HfTiMoNi (space group P4mm) was studied in PET-OMat-S (machine-learned potential), where its wavenumber of the lowest-lying optical phonon at the Brillouin zone centre (negative if imaginary) equals 95.28 1/cm.

Within r²SCAN, the (100) surface of InAl8 (space group I4/mmm) (8.8 Å film) is found to have a theoretical band gap of 0.00 eV.

Within PET-OMat-S (machine-learned potential), Fe substituting for Si in BeAg2SiTe4 (space group I-4) (1 in 4) is found to have a substitutional energy of 0.97 eV.

The (110) surface plane of tantalum manganese germanide TaMn$_2$Ge (space group Fm$\bar{3}$m) (8.3 Å thick film) was studied in HSE06 (remark: doubtful: it includes the strain energy of another functional's geometry), where its γ$_{surf}$ equals 1.33 J/m².

Sc$_{\mathrm{La}}^{0}$ (site 2 of 2) in La$_3$Y$_{12}$Sc intermetallic (space group P4/mmm) (relative to the pure elements, supercell of 32 atoms) was studied in LDA (remark: doubtful: it includes the strain energy of another functional's geometry), where its energy of formation equals 0.47 eV.

Ar$_{\mathrm{i}}^{0}$ in strontium mercury germanide Sr$_2$HgGe (space group Fm$\bar{3}$m) (relative to the pure elements, supercell of 32 atoms) was studied in HSE06 (remark: doubtful: it includes the strain energy of another functional's geometry), where its energy of formation equals 3.91 eV.

The (100) surface plane of gadolinium platinum germanide GdPt$_2$Ge$_2$ (space group P4/nmm) (4.3 Å thick film) was studied in r²SCAN, where its spin polarisation of the electronic states near the Fermi level equals -0.08 % and its largest on-site spin moment equals 7.042 μ_B.

The (110) surface of Ru3Ir2NiAl2 (space group P4/mmm) (9.6 Å film) was studied in optB88-vdW (remark: doubtful: it includes the strain energy of another functional's geometry), where its γ$_{surf}$ equals 2.69 J/m².

the barium titanium vanadium oxide BaTiV$_2$O$_8$ (space group P$\bar{3}$m1) was studied in SevenNet-0 (machine-learned potential), where its B$_0$ equals 61 GPa.

Within PBEsol, Cd$_{\mathrm{Mo}}$ in rhombohedral MoB$_2$ (substituted fraction x = 1/8) is found to have a near-Fermi-level density of states (DOS, window half-width ≈ 0.4 eV) of 0.253 states/eV per atom.

C$_{\mathrm{Ge}}$ in ordered Ge$_{1.5}$Si$_{1.5}$N$_4$ (space group P$\bar{6}$) (substituted fraction x = 1/6) was studied in M05, where its theoretical maximum gap around the Fermi energy equals 5.049 eV and its theoretical HOMO-LUMO energy gap ΔE$_{HL}$ equals 5.049 eV.

Sc$_5$MnCu$_4$ intermetallic (space group P4/mmm) was studied in r²SCAN, where its net magnetic moment μ equals 0.30 μB per atom.

Within LAK, Sn3Bi12S19Cl2 (space group Cm) (middle pair) (remark: doubtful: it includes the strain energy of another functional's geometry) is found to have an energy of the pair relative to the two isolated defects of 0.432 eV.

Within r²SCAN, B$_{\mathrm{i}}^{0}$ in Ag$_9$Cu intermetallic (space group Pmmm) (40-atom host supercell, Cu-rich regime) is found to have an energy of formation of 1.63 eV.

Within PBEsol, Zr$_2$CoGa intermetallic (space group P2$_1$/m) is found to have a lattice parameter along the a axis of 5.469 Å, a b-axis lattice constant of 3.742 Å and a c-axis lattice parameter of 7.299 Å.

C$_{\mathrm{O}}$ in yttrium indium oxide Y$_4$In$_2$O (space group P2$_1$/m) (substituted fraction x = 1/4) was studied in HSE06, where its near-Fermi-level density of states (DOS, window half-width ≈ 0.4 eV) equals 0.468 states/eV per atom.

W$_{\mathrm{Nb}}^{0}$ (site 2 of 2) in niobium tungsten sulfide NbWS$_4$ (space group R3m) (36 atoms/cell) was studied in r²SCAN, where its near-Fermi-level density of states (DOS, window half-width ≈ 0.4 eV) equals 0.324 states/eV per atom.

NbSn2Se5S (space group Cm) was studied in PET-OMAD-S (machine-learned potential) (remark: doubtful: it includes the strain energy of another functional's geometry), where its enthalpy of formation equals -0.49 eV per atom.

Within LDA, α-MnSO$_4$ is found to have a direction-averaged hole mass m$_h$ (harmonic mean) of 1.261 m₀ and a largest on-site spin moment of 4.821 μ_B. In the lab, it shows an ordered moment of 4.8 μB (orthorhombic, for Mn, 4.2 K).

Sn$_4$Ge$_6$S$_2$Te$_5$Se$_3$ (space group Pm) was studied in MACE-MPA-0 (machine-learned potential), where its enthalpy of formation equals -0.23 eV per atom.

The (001) surface plane of RuCo$_2$Ni$_2$ intermetallic (space group C2/m) (10.6 Å thick film) was studied in r²SCAN, where its γ$_{surf}$ equals 2.71 J/m².

W$_{\mathrm{Pt}}$ (next to 3 Pt and 3 Te) in platinum telluride Pt$_2$Te$_3$ (space group C2/m) (substituted fraction x = 1/12) was studied in vdW-DF-cx (remark: doubtful: it includes the strain energy of another functional's geometry), where its substitutional energy equals 1.42 eV.

Within PBEsol, V$_{\mathrm{N}}^{0}$ (next to 2 Hf and 4 Ti) in hafnium titanium molybdenum nitride HfTi$_4$MoN$_6$ (space group C2/m) (relative to the pure elements, supercell of 36 atoms) is found to have an energy of formation of 2.92 eV.

Within r²SCAN, Pd10Au2InBi3 (space group Pmmm) (remark: doubtful) is found to have a near-Fermi-level density of states (DOS, window half-width ≈ 0.4 eV) of 0.544 states/eV per atom.